First-principles data

Compound	Symmetry	Method	Density-of-states mass of the electrons [mₑ]	Electron mass in the lightest direction [mₑ]	Electron mass in the heaviest direction [mₑ]	Electrons' distance to the next band at their edge [eV]	Density-of-states mass of the holes [mₑ]	Hole mass in the lightest direction [mₑ]
CaSnP2	I-42d	DFT-r2SCAN	2.46	0.77	0.94	0.31	0.73	0.29
palmierite-type Ba₃V₂O₈	-	DFT-r2SCAN	5.15	2.19	2.92	0.36	5.61	2.21
CaLu₂Se₄	P2/m, #10	r2SCAN+rVV10	0.59	0.26	2.77	1.78	0.83	0.43
ordered In₀.₅Ga₀.₅Br	Pmma, #51	DFT-r2SCAN	0.43	0.18	0.42	0.98	0.62	0.18
CsCaICl₂	Cmcm, #63	r2SCAN+rVV10	0.98	0.43	1.68	0.30	3.15	0.40
Na₃HSe	Pm-3m, #221	DFT-r2SCAN	0.74	0.35	0.35	2.84	5.10	1.19
PbSO₃	P2₁/m, #11	DFT-r2SCAN	0.972	0.545	1.615	0.47	2.549	1.195
Cr2SeS2	C2/c	DFT-r2SCAN	1.36	0.73	3.92	0.46	0.37	0.47